Formula & Space group & Theory & Remark & Computed direct gap E$_g$^dir [eV] \\
\hline
CsPrTiSe4 & P21/m & hybrid DFT (HSE06) & 4f levels left out & 2.58 \\